Calculated properties

Compound & Case & Theory & Remark & E_rel (q = 0, from the q = +1 geometry) [eV] & Huang–Rhys factor for lattice relaxation after the charge-state change +1 → 0, evaluated in charge state 0 \\
\hline
m-hafnia & Hᵢ, net spin 0 μB at charge +1 and 1 μB at charge 0, in a metastable form at charge 0 & DD-r²SCAN & one charge is never the lowest (negative U); from an extrapolated curve; such values missed their lab check & 0.88 & 23 \\